Compound  Space group  Method  Result
LaRuIrB2  I-4m2  r2SCAN meta-GGA  elastic tensor component C11 332 GPa; elastic tensor component C12 108 GPa; elastic tensor component C13 54.6 GPa; elastic tensor component C33 181 GPa; elastic tensor component C44 39.1 GPa; elastic tensor component C66 155 GPa
Y4CoPt3  Pmm2, No. 25  r2SCAN meta-GGA  elastic tensor component C11 121 GPa; elastic tensor component C12 88.7 GPa; elastic tensor component C13 62.4 GPa; elastic tensor component C22 126 GPa; elastic tensor component C23 90.3 GPa; elastic tensor component C33 128 GPa
GdMoO4Cl  C2/m  r2SCAN meta-GGA  elastic tensor component C46 3.3 GPa
C7H13CoN6  P21/m, No. 11  r²SCAN+rVV10  elastic tensor component C46 -1.5 GPa
CaCu5Al7  Imm2, No. 44  r2SCAN meta-GGA  elastic tensor component C44 71.8 GPa; elastic tensor component C55 74.6 GPa; elastic tensor component C66 76.6 GPa
C23H29O4P  P1  r²SCAN+rVV10  elastic tensor component C24 0.4 GPa; elastic tensor component C25 -1.2 GPa; elastic tensor component C26 1.5 GPa; elastic tensor component C34 -1.2 GPa; elastic tensor component C35 -0.7 GPa; elastic tensor component C36 -0.5 GPa
Sr2GeTe2S2  P21/m, No. 11  r²SCAN+rVV10  elastic tensor component C46 -2.0 GPa
LaNiAs  P-6m2, No. 187  r2SCAN meta-GGA  elastic tensor component C11 173 GPa; elastic tensor component C12 89.9 GPa; elastic tensor component C13 68.1 GPa; elastic tensor component C33 138 GPa; elastic tensor component C44 47.4 GPa
AgInTeS4  Imma, No. 74  r2SCAN meta-GGA  elastic tensor component C11 95.5 GPa; elastic tensor component C12 40.2 GPa; elastic tensor component C13 55.0 GPa; elastic tensor component C22 99.3 GPa; elastic tensor component C23 56.4 GPa; elastic tensor component C33 83.3 GPa
Pd4Pt3Cu2  C2/m, No. 12  r2SCAN meta-GGA  elastic tensor component C11 261 GPa; elastic tensor component C12 184 GPa; elastic tensor component C13 187 GPa; elastic tensor component C22 259 GPa; elastic tensor component C23 182 GPa; elastic tensor component C33 257 GPa
Zr2MoCu  P4/mmm, No. 123  r2SCAN meta-GGA  elastic tensor component C11 218 GPa; elastic tensor component C12 113 GPa; elastic tensor component C13 90.6 GPa; elastic tensor component C33 176 GPa; elastic tensor component C44 33.1 GPa; elastic tensor component C66 30.9 GPa
Ag3Sc3ZrSe8  R-3m, No. 166  r2SCAN meta-GGA  elastic tensor component C11 112 GPa; elastic tensor component C12 37.5 GPa; elastic tensor component C13 39.1 GPa; elastic tensor component C33 73.1 GPa; elastic tensor component C44 5.6 GPa; elastic tensor component C14 -3.2 GPa